Calculated properties

Within r2SCAN0, CsYIn2I4Br2 [P1] (+2% uniaxial strain along [001], other dimensions held) is found to have a calculated minimum direct energy gap of 4.032 eV.
SrZnAsH [P3m1] was studied in DFT-r2SCAN, where its hole effective mass mh* harmonically averaged over directions equals 0.430 mₑ.